Simulation summary

[r2SCAN] Sr₄Ag₃AuP₂Sb₂ (Imm2, No. 44): mean distance from Au to its 3 nearest neighbours = 2.643 Å